First-principles data

At the transition-state theory with Eckart tunneling on PBE0-D3(BJ)//ωB97X-D3(BJ) level, the gas-phase silylation Ir(Me-amd)(CO)2 + Si2H6 → Ir(SiH3)(CO)2 + SiH3N(C(CH3)(NCH3))(CH3) (Me-amd: N,N'-dimethylacetamidinate) (remark: not checked against measurements) shows a log₁₀ of the second-order rate constant (cm³ molecule⁻¹ s⁻¹) in the infinite-pressure limit at 100 °C of -20.5, a log₁₀ of the second-order rate constant (cm³ molecule⁻¹ s⁻¹) in the infinite-pressure limit at 200 °C of -19.4, a log₁₀ of the second-order rate constant (cm³ molecule⁻¹ s⁻¹) in the infinite-pressure limit at 300 °C of -18.6 and a log₁₀ of the second-order rate constant (cm³ molecule⁻¹ s⁻¹) in the infinite-pressure limit at 400 °C of -18.1.

At the r2SCAN with a full core hole level, an O atom (of a hydroxyl; neighbours Ga at 2.08 Å (which has 6 O), In at 2.14 Å (5 O), Ga at 2.16 Å (5 O); H at 0.992 Å; 0.99 Å from the defect) at interstitial H (charge +1; as a hydroxyl; nearest metals In at 2.6 Å, Ga at 2.6 Å, Ga at 2.7 Å, In at 2.9 Å and In at 2.9 Å) in a-InGaO (In:Ga = 3:1) (remark: such values missed their lab check; a learned potential made the glass) shows an O K-edge onset energy relative to that of the same atom in the defect-free cell of 1.95 eV and an E_centroid(with defect) − E_centroid(without defect) for the same atom's O K-edge absorption of 0.82 eV.